- MnFeNiAl (space group F-43m): GGA-PBE largest spin moment on one atom 2.600 μB
- Fe3MgSi2O8 (space group #12): r²SCAN largest spin moment on one atom 3.620 μB